First-principles data

When an In atom (bonded to 6 O at 2.08 to 2.44 Å) in amorphous InGaZnO₄ (pristine, quenched model 6) is calculated with HSE06 on r2SCAN geometries (remark: such values missed their lab check, which had only other elements; a learned potential made the glass), the ¹¹⁵In NMR quadrupolar coupling parameter C_Q is 183 MHz.